Within rev-vdW-DF2, InSnSb [P3m1] is found to have a mean density of states in a window of roughly ±0.2 eV centred on EF of 0.405 states/eV per atom, a mean Fermi speed of 8.185 10⁵ m/s, a Voigt–Reuss–Hill shear modulus of 19.53 GPa, a Hill-averaged Young's modulus of 49.18 GPa, an elastic constant C11 of 63.27 GPa and an elastic constant C12 of 9.97 GPa.

Within N12, MgHgS2 [R3m, rhombohedral] is found to have a directionally averaged hole effective mass (harmonic mean) of 0.368 m0, a Voigt–Reuss–Hill shear modulus of 18.46 GPa, a Hill-averaged Young's modulus of 49.99 GPa, an elastic constant C11 of 90.15 GPa and an elastic constant C12 of 45.89 GPa.